atomic N adsorbed on Ru(0001), with a quarter layer of O in hcp hollows (2×2), coverage 0.99 per nm² by r²SCAN+rVV10 → shortest bond from adsorbate N to surface Ru 1.87 Å
N2H4 adsorbed on bare RuAl(110), coverage 1.00 per nm², intact by rev-vdW-DF2 → shortest bond from adsorbate N to surface Ru 2.21 Å